Simulation summary

gaseous Sb(OEt)3, name: triethoxoantimony
functional: G0W0@ωB97X-D3(BJ)//ωB97X-D3(BJ)
remark: not checked against measurements
negative of the energy of occupied level 14 relative to vacuum, counted from the highest, degenerate levels grouped: 16.0 eV
negative of the energy of occupied level 15 relative to vacuum, counted from the highest, degenerate levels grouped: 16.2 eV
negative of the energy of occupied level 16 relative to vacuum, counted from the highest, degenerate levels grouped: 16.4 eV
negative of the energy of occupied level 17 relative to vacuum, counted from the highest, degenerate levels grouped: 18.3 eV
negative of the energy of occupied level 18 relative to vacuum, counted from the highest, degenerate levels grouped: 20.2 eV
negative of the energy of occupied level 19 relative to vacuum, counted from the highest, degenerate levels grouped: 20.5 eV

gaseous In(NH2)(NHtBu)2, name: amidobis(tert-butylamido)indium
functional: G0W0@ωB97X-D3(BJ)//ωB97X-D3(BJ)
remark: not checked against measurements
negative of the energy of occupied level 14 relative to vacuum, counted from the highest, degenerate levels grouped: 15.4 eV
negative of the energy of occupied level 15 relative to vacuum, counted from the highest, degenerate levels grouped: 15.5 eV
negative of the energy of occupied level 16 relative to vacuum, counted from the highest, degenerate levels grouped: 15.9 eV
negative of the energy of occupied level 17 relative to vacuum, counted from the highest, degenerate levels grouped: 18.1 eV
negative of the energy of occupied level 18 relative to vacuum, counted from the highest, degenerate levels grouped: 22.2 eV
negative of the energy of occupied level 19 relative to vacuum, counted from the highest, degenerate levels grouped: 23.0 eV

gaseous Sn(hmds)(OH), name: (bis(trimethylsilyl)amido)(hydroxo)tin
functional: G0W0@ωB97X-D3(BJ)//ωB97X-D3(BJ)
remark: not checked against measurements
negative of the energy of occupied level 14 relative to vacuum, counted from the highest, degenerate levels grouped: 16.1 eV
negative of the energy of occupied level 15 relative to vacuum, counted from the highest, degenerate levels grouped: 16.6 eV
negative of the energy of occupied level 16 relative to vacuum, counted from the highest, degenerate levels grouped: 21.7 eV
negative of the energy of occupied level 17 relative to vacuum, counted from the highest, degenerate levels grouped: 22.2 eV
negative of the energy of occupied level 18 relative to vacuum, counted from the highest, degenerate levels grouped: 22.7 eV
negative of the energy of occupied level 19 relative to vacuum, counted from the highest, degenerate levels grouped: 24.6 eV

gaseous ZnEt2(thf), name: diethyl(tetrahydrofuran)zinc
functional: G0W0@ωB97X-D3(BJ)//ωB97X-D3(BJ)
remark: not checked against measurements
negative of the energy of occupied level 14 relative to vacuum, counted from the highest, degenerate levels grouped: 15.0 eV
negative of the energy of occupied level 15 relative to vacuum, counted from the highest, degenerate levels grouped: 15.5 eV
negative of the energy of occupied level 16 relative to vacuum, counted from the highest, degenerate levels grouped: 15.5 eV
negative of the energy of occupied level 17 relative to vacuum, counted from the highest, degenerate levels grouped: 16.0 eV
negative of the energy of occupied level 18 relative to vacuum, counted from the highest, degenerate levels grouped: 17.1 eV
negative of the energy of occupied level 19 relative to vacuum, counted from the highest, degenerate levels grouped: 17.6 eV

gaseous PhCN, name: benzonitrile
functional: G0W0@ωB97X-D3(BJ)//ωB97X-D3(BJ)
remark: not checked against measurements
negative of the energy of occupied level 14 relative to vacuum, counted from the highest, degenerate levels grouped: 20.5 eV
negative of the energy of occupied level 15 relative to vacuum, counted from the highest, degenerate levels grouped: 21.1 eV
negative of the energy of occupied level 16 relative to vacuum, counted from the highest, degenerate levels grouped: 24.5 eV
negative of the energy of occupied level 17 relative to vacuum, counted from the highest, degenerate levels grouped: 27.3 eV
negative of the energy of occupied level 18 relative to vacuum, counted from the highest, degenerate levels grouped: 28.3 eV

gaseous InMe2(acac), name: (acetylacetonato)dimethylindium
functional: G0W0@ωB97X-D3(BJ)//ωB97X-D3(BJ)
remark: not checked against measurements
negative of the energy of occupied level 14 relative to vacuum, counted from the highest, degenerate levels grouped: 16.1 eV
negative of the energy of occupied level 15 relative to vacuum, counted from the highest, degenerate levels grouped: 16.2 eV
negative of the energy of occupied level 16 relative to vacuum, counted from the highest, degenerate levels grouped: 17.8 eV
negative of the energy of occupied level 17 relative to vacuum, counted from the highest, degenerate levels grouped: 19.3 eV
negative of the energy of occupied level 18 relative to vacuum, counted from the highest, degenerate levels grouped: 21.3 eV
negative of the energy of occupied level 19 relative to vacuum, counted from the highest, degenerate levels grouped: 21.3 eV